DFT results

Crystal & Functional & Remark & Result \\
\hline
a-Al$_{0.6}$Mg$_{0.4}$O$_{1.3}$/1L-WS$_{2}$ gate stack & r²SCAN & a learned potential made the glass; this method failed its lab check & ρ (insulator) 2.862 g/cc; ion-clamped dielectric constant of the insulator 2.675 \\
MoSe$_{2}$(0001) (P6$_{3}$/mmc) on InGaO$_{3}$(0001) (P6$_{3}$/mmc) & r²SCAN+rVV10 with HSE06 band edges & - & valence band lineup (MoSe$_{2}$ measured from InGaO$_{3}$) 2.41 eV; conduction band lineup (MoSe$_{2}$ measured from InGaO$_{3}$) 0.52 eV \\
AlN(0001) contacted by ScCu$_{2}$Ga & r²SCAN with HSE06 band edges & this method failed its lab check & electron barrier height 2.67 eV; hole barrier height 2.94 eV \\
a-Ge$_{0.5}$Ta$_{0.5}$O$_{1.93}$N$_{0.21}$/GaN gate stack & r²SCAN with hybrid band edges & a learned potential made the glass & VBO (hole barrier) 0.937 eV \\
1L-phosphorene/In(101) & r²SCAN+rVV10 with HSE06 band edges & this method failed a lab check: a barrier's change between two contacts, against spectra & electron barrier height 0.371 eV; hole barrier height 1.147 eV \\
MoTe$_{2}$(0001) (P6$_{3}$/mmc) on Te(10$\bar{1}$0) (P3$_{1}$21) & r²SCAN+rVV10 with HSE06 band edges & - & valence band lineup (MoTe$_{2}$ measured from Te) -0.46 eV; conduction band lineup (MoTe$_{2}$ measured from Te) 0.34 eV \\
Si(001) contacted by ZrC & r²SCAN with HSE06 band edges & this method failed its lab check & electron barrier height 0.27 eV; hole barrier height 0.85 eV \\
ZrTe$_{2}$(0001) (P$\bar{3}$m1)/LaYO$_{3}$(110) (Pnma) & r²SCAN+rVV10 with HSE06 band edges & this method failed a lab check: a barrier's change between two metals on one substrate & electron barrier height 5.25 eV; hole barrier height 1.10 eV \\
MoSe$_{2}$(0001) (P6$_{3}$/mmc) on Al$_{2}$O$_{3}$(0001) (R$\bar{3}$c) & r²SCAN+rVV10 with HSE06 band edges & - & valence band lineup (MoSe$_{2}$ measured from Al$_{2}$O$_{3}$) 2.03 eV; conduction band lineup (MoSe$_{2}$ measured from Al$_{2}$O$_{3}$) -4.77 eV \\
Cu$_{2}$WS$_{4}$(001) (I$\bar{4}$2m) on NiSi$_{3}$P$_{4}$(100) (I$\bar{4}$2m) & r²SCAN+rVV10 with HSE06 band edges & - & valence band lineup (Cu$_{2}$WS$_{4}$ measured from NiSi$_{3}$P$_{4}$) -0.82 eV; conduction band lineup (Cu$_{2}$WS$_{4}$ measured from NiSi$_{3}$P$_{4}$) 0.57 eV \\
LaBi(100) (Fm$\bar{3}$m)/WS$_{2}$(0001) (P6$_{3}$/mmc) & r²SCAN+rVV10 with HSE06 band edges & this method failed a lab check: a barrier's change between two metals on one substrate & electron barrier height 0.23 eV; hole barrier height 1.27 eV \\
film of SrPd$_{5}$(11$\bar{2}$1) (P6/mmm) on 4H SiC(10$\bar{1}$0) & r²SCAN+rVV10 & this method failed a lab check: work of separation & interface separation energy 3.01 J/m2 \\
V$_{2}$O$_{5}$(001) (P2$_{1}$/m) on ScVO$_{4}$(100) (I4$_{1}$/amd) & r²SCAN+rVV10 with HSE06 band edges & - & valence band lineup (V$_{2}$O$_{5}$ measured from ScVO$_{4}$) -1.69 eV; conduction band lineup (V$_{2}$O$_{5}$ measured from ScVO$_{4}$) -3.00 eV \\
Sb(0001) on HfO2(001) (baddeleyite structure) & r²SCAN+rVV10 & this method failed a lab check: a work of adhesion's change between two substrates & work of interfacial separation per unit area 0.47 J/m2; metal–substrate work of adhesion W$_{a}$ (not exceeding 2σ_metal) 0.47 J/m2 \\
I-42d CuAlSe2(110) on F-43m CuBr(110) & r²SCAN+rVV10 & this method missed its lab check & valence band lineup (CuAlSe$_{2}$ measured from CuBr) -0.26 eV; conduction band lineup (CuAlSe$_{2}$ measured from CuBr) 0.39 eV \\
film of W(110) (Im$\bar{3}$m) on CdZnTe$_{2}$(100) (P$\bar{4}$m2) [zincblende (110)] & r²SCAN+rVV10 & - & shortest film–substrate distance 2.78 Å; interfacial dipole shift 1.23 eV \\